Calculated properties

Mg_Ti defect at a depth of 4.5 Å in Si-terminated C49-TiSi2(021), a shortest, c intermediate, b longest axis
functional: RPBE on rescaled rev-vdW-DF2 geometries
remark: the same calculation in rev-vdW-DF2 missed its lab check on pure metals; the real surface would probably be partly covered by its own adatoms
E_f(Mg_Ti) with respect to solid Mg and Ti: 2.81 eV

Zn in place of one Si atom in the top plane of the Si/Ti-terminated Ti5Si3(0001) surface
functional: BEEF-vdW on rescaled rev-vdW-DF2 geometries
remark: the same calculation in rev-vdW-DF2 missed its lab check on pure metals
E_f(Zn_Si) with respect to solid Zn and Si: 1.41 eV
seg. energy (ref. like site at depth 5.1 Å, negative favors this site): -0.46 eV